Simulation summary

compound & symmetry & functional & average volume per atom [Å³ per atom] \\
\hline
monoclinic B$_4$N$_2$AsP & #6 & SevenNet-0 (machine-learned potential) & 9.1 \\